(101)-oriented alpha-cristobalite SiO2 with 4.9 Q3 Si-OH surface sites per nm², loss peak (mostly the bend of OH bonded to Hf and Si) in the infrared difference spectrum (after less before, reacting groups only, field normal to the surface, 20 cm-1 line width) of the step O-HfI3* + H2S → O-HfI2(SH)* + HI (earlier: HfI4 binds at O-H and loses I as HI), 1.6 nm² surface cell; r2SCAN+rVV10 (remark: such values missed their lab check in r2SCAN+rVV10; the product may have lower forms); ν̃_harm: 1148 cm⁻¹